DFT results

* chalcopyrite MgSnP2, carbon-for-phosphorus substitution (CP): r2SCAN with HSE06 band edges (remark: further charges may be stable) N_unpaired (q = 0) 1, N_unpaired (q = -1) 0.00
* monoclinic Sr3W2O9 (10-2) in C2/c, #15, outermost layer O, subsurface O and O: r²SCAN specific surface energy 0.6 J/m^2
* orthorhombic BaCaMgSbP in Cmc2_1, #36, phosphorus-site vacancy (VP): HSE (+/2+) CTL above the VBM 0.20 eV, (+/2+) CTL below the CBM 1.10 eV, (0/+) CTL above the VBM 1.14 eV, (0/+) CTL below the CBM 0.16 eV
* Mg3CdTe4 in P-43m, Al on Mg's site: DD-RSH-CAM (-/+) CTL above the VBM 2.99 eV, (-/+) CTL below the CBM 0.35 eV
* hexagonal barium titanium oxide (10-12), outermost layer 2 O, subsurface half a layer of Ba4O4, Ti and O: r²SCAN specific surface energy 1.2 J/m^2
* monoclinic HfO2 in P21/c, Ca on Hf's site next to Si on Hf's site: HSE (remark: some electrons of Ca_Hf–Si_Hf(-3) may be the host's own; some electrons of Ca_Hf–Si_Hf(-4) may be the host's own; Ca_Hf–Si_Hf(-4) may not be converged) (4-/3-) CTL above the VBM 5.55 eV, (4-/3-) CTL below the CBM 0.14 eV
* orthorhombic MgZn2O3 in Imm2, #44, nitrogen-for-oxygen substitution (NO), site 4d at 0 0.17 0.75: HSE (0/+) CTL above the VBM 0.38 eV, (0/+) CTL below the CBM 2.82 eV, (-/0) CTL above the VBM 2.03 eV, (-/0) CTL below the CBM 1.18 eV
* CaCr1.5V0.5O4 in P2_1/c, #14, random solid solution: r2SCAN+U average V–O bond length 2.03 Å, average Cr–O bond length 2.01 Å
* tetragonal Nb21S8 (110) in I4/m, #87, outermost layer Nb, subsurface S and, on the other side, outermost layer S, subsurface Nb and NbS: r²SCAN average surface formation energy 1.67 J/m^2, mean direction-averaged surface stress (tensile positive) 2.5 N/m
* orthorhombic ScRhSi2 (101) in Pnma, #62, outermost layer Sc, subsurface Si: r²SCAN vacuum work function 4.5 eV
* tetragonal MgBeSi2P4 in I-4, #82, phosphorus-site vacancy (VP): r2SCAN with HSE06 band edges (remark: further charges may be stable) zero-phonon line (ZPL) for electron capture at q = +1 1.05 eV, Franck–Condon relaxation energy on electron trapping by the +1 charge state 0.26 eV, average phonon energy for electron capture in charge state +1 38 meV, lower bound on the electron–phonon coupling strength (Huang–Rhys S) for electron capture at defect charge +1 6.7, classical energy barrier to non-radiative electron capture by the defect in charge state +1 0.61 eV, PL peak position for radiative electron capture by the +1 charge state 0.79 eV
* Ba2AlNbO6 in Fm-3m, N on O's site, in the growth that favours it most: r2SCAN with HSE06 band edges formation energy with the Fermi level at midgap 1.75 eV
* CaZr0.5Sn0.5O3 in Pnma, #62, random solid solution: r²SCAN average Sn–O bond length 2.07 Å, average Zr–O bond length 2.09 Å
* triclinic YMg2Co (010) in P-1, #2, outermost layer Mg, subsurface MgCo: r²SCAN outward shift δz of outer Mg atoms with respect to mid-slab -0.25 Å
* tetragonal LaNiBN in P4/nmm, #129, neutral nitrogen-site vacancy (VN), N-rich: r²SCAN defect formation enthalpy ΔHf 3.3 eV
* tetragonal AgIn3As2S2 (114) in P-4m2, #115, outermost layer AgIn3As2S2, subsurface AgIn3As2S2: r2SCAN+rVV10 outward shift δz of outer As atoms with respect to mid-slab 0.30 Å, outward shift δz of outer Ag atoms with respect to mid-slab -0.60 Å
* tetragonal AgZn2GaO4 in I-42m, #121, lithium-for-zinc substitution (LiZn): r2SCAN with HSE06 band edges (-/0) CTL above the VBM 1.09 eV, (-/0) CTL below the CBM 0.55 eV
* rhombohedral copper chromium disulfide (11-20) in R3m, #160, outermost layer CuCrS2, subsurface CuCrS2: r²SCAN E_CBM − ESS (lowest unoccupied surface state) 0.31 eV, directionally averaged tensile surface stress 0.2 N/m
* monoclinic Ca3SiN3F (001) in C2/c, #15, outermost layer CaF, subsurface N, from the bulk band edges: r²SCAN (remark: The ionisation energy lies outside the usual range, so it may be wrong) IP 1.5 eV
* Ti4Ni2O in Fd-3m, neutral Ni vacancy, Ni-rich: r²SCAN defect formation enthalpy ΔHf 1.9 eV
* C2H9BKN in P21/c, N vacancy: DD-RSH-CAM (0/+) CTL above the VBM 3.20 eV, (0/+) CTL below the CBM 4.32 eV, (-/0) CTL above the VBM 5.10 eV, (-/0) CTL below the CBM 2.42 eV
* 4H-silicon carbide in P6_3mc, #186, boron–silicon complex (BC–SiC): r²SCAN (0/+) CTL above the VBM 0.59 eV, (-/0) CTL above the VBM 1.05 eV
* cubic Ti7NbN8 in Fm-3m, #225, neutral niobium-site vacancy (VNb), Nb-rich: r²SCAN energy of formation with atoms fixed at their unrelaxed positions 2.21 eV, change in total magnetic moment 0.0 Bohr magnetons
* cubic ordered Cd0.25Zn0.75S (210) in P-43m, #215, outermost layer Cd (out of CdZn), subsurface S, half a layer of Zn and S, from the bulk band edges: HSE EA 3.1 eV